## amorphous InGaZnO₄ with a low mass density of 5.24 g cm⁻³, O atom (bonded to 2 In and 2 Zn; to 2 In and 1 Zn without the defect; 2.37 Å from the defect) at interstitial H (charge -1; as H on metal; nearest metals In at 1.8 Å, In at 1.9 Å, Zn at 2.6 Å, Ga at 2.8 Å and In at 3.4 Å)
DFT (r2SCAN) results
remark: such values missed their lab check; a learned potential made the glass; usually not the lowest form at this charge; includes a lasting rearrangement of the glass
¹⁷O NMR quadrupolar coupling parameter C_Q: -2.38 MHz
η (EFG): 0.86